Computed values

1. CaSb2(010) surface [P2_1/m], 8.6 Å thin film: DFT-PBE near-Fermi-level density of states (DOS, window half-width ≈ 0.2 eV) 0.488 states/eV per atom
2. 1T-VTe2 [P-3m1], sheet, 1 ML: rev-vdW-DF2 near-Fermi-level density of states (DOS, window half-width ≈ 0.2 eV) 0.644 states/eV per atom, spin polarization around the Fermi energy -18.70 %, largest local magnetic moment (spin contribution) 0.734 μB